Calculated properties

Compound, System, Theory, Remark, E_TS − E(separated reactants) [eV], E_a from the adsorbed state [eV]
a-SiO2 slab with 4.1 surface OH per nm², "reaction O-[C6H15Si]* + HfCp(NMe2)3 → O-Hf(C5H5)(NMe2)2* + [C6H15Si]NMe2 (HfCp(NMe2)3 = (cyclopentadienyl)tris(dimethylamido)hafnium) at a full inhibitor layer of butyl(dimethylamino)dimethylsilane (bound by SiMe2(nBu)(NMe2) + H* → SiC6H15* + C2H7N; 2.1 per nm²), 1.45 nm² of surface per supercell", optB88-vdW//r²SCAN+rVV10, "not checked against measurements; a higher saddle may lie on the way; from a constrained structure, not a true saddle; one patch of a glass that a learned potential made; the slab has a lower form", 2.10, 3.20